Calculated properties

Task: estimate the r2SCAN result for a (041)-oriented surface of orthorhombic Sc₂Zn₂Al in Cmmm, no. 65.
Answer: E_surf 1.24 J/m²

Task: estimate the r2SCAN+U result for a (011̄2)-oriented surface of rhombohedral dimolybdenum trioxide in R3̄c, no. 167.
Answer: E_surf 1.54 J/m²

Q: What does r2SCAN+rVV10 give for a (011)-oriented surface of β-sodium aluminum dioxide?
A: The E_surf is 1.59 J/m².

Q: What does PBEsol give for the (131) surface of Ti3CuO in Cmcm?
A: The E_surf is 2.14 J/m².

Task: estimate the r2SCAN+rVV10 result for a (001)-oriented surface of orthorhombic Cs₂TiS₃ in Cmcm, no. 63.
Answer: E_surf 0.33 J/m²

Q: What does r2SCAN give for a (213̄1)-oriented surface of rhombohedral Ca₂Pd₃Cu in R3̄m, no. 166?
A: The E_surf is 1.18 J/m².

Task: estimate the r2SCAN+rVV10 result for the (301) surface of SrIr4Bi12 in Im-3.
Answer: E_surf 0.93 J/m²

Task: estimate the r2SCAN result for a (001)-oriented surface of orthorhombic LaPd₂Cu in Pnma, no. 62.
Answer: E_surf 1.22 J/m²